Calculated properties

When Cr2 Li3 O6 Ti1 [P-1, No. 2] is calculated with r2SCAN+U, the heat of formation is -2.55 eV per atom.

When Cl6 Cr1 Np1 [C2/m, No. 12] is calculated with r2SCAN+U+rVV10, the heat of formation is -1.83 eV per atom.

We ran r2SCAN on Al1 Cu1 Sc3 [Cmcm, No. 63] and found that its heat of formation is -0.26 eV per atom.

When CsFePuCl6 [C2] is calculated with r2SCAN+U+rVV10, the heat of formation is -1.97 eV per atom.

When C₁₄H₈CuN₈ [Cc, No. 9] is calculated with r2SCAN+rVV10, the heat of formation is 0.14 eV per atom.

We ran r2SCAN+rVV10 on Br4 F1 Fr5 [I4, No. 79] and found that its heat of formation is -2.08 eV per atom.

We ran r2SCAN on Ga1 Mg1 Zn6 [Pmm2, No. 25] and found that its heat of formation is 0.02 eV per atom.

We ran r2SCAN+rVV10 on Cl6 Pd1 Ra1 [R-3m, No. 166] and found that its heat of formation is -1.50 eV per atom.

We ran r2SCAN+rVV10 on Ba2 Mn1 Pu1 S5 [Cmc2₁, No. 36] and found that its heat of formation is -1.98 eV per atom.

We ran r2SCAN on ZrTiPd2 [P21/m] and found that its heat of formation is -0.59 eV per atom.

When Cl4 Co1 Fe1 [P-42c, No. 112] is calculated with r2SCAN+U+rVV10, the heat of formation is -1.05 eV per atom.

When SrAu2Bi4 [Cmmm] is calculated with r2SCAN+rVV10, the heat of formation is -0.28 eV per atom.

When Br1 Pu1 Te1 [Cmcm, No. 63] is calculated with r2SCAN+rVV10, the heat of formation is -1.58 eV per atom.

We ran r2SCAN+rVV10 on C₈H₁₁BF₄N₆O₂ [P-1, No. 2] and found that its heat of formation is -0.78 eV per atom.

When Cu1 Ga4 Ir5 [P4/mmm, No. 123] is calculated with r2SCAN, the heat of formation is -0.34 eV per atom.

We ran r2SCAN+rVV10 on Ag1 Ba2 Bi4 Zn3 [P-4m2, No. 115] and found that its heat of formation is -0.46 eV per atom.